We ran hybrid DFT (HSE06) on a Ga dangling bond with N_3 back-bonding and an added F, near the SiO2/Al0.25Ga0.75N interface on the polar faces (0.6 Å inside Al0.25Ga0.75N from interface 1, where its (0001) metal face meets SiO2) (remark: one site in one model; the site was built around H, so may be tight; a lower structure may be missing; the passivant also bonds to other atoms; not checked against measurements) and found that its F binding energy (positive if bound) relative to interstitial F 4.8 Å into Al0.25Ga0.75N, Fermi level at the Al0.25Ga0.75N VBM is 3.32 eV.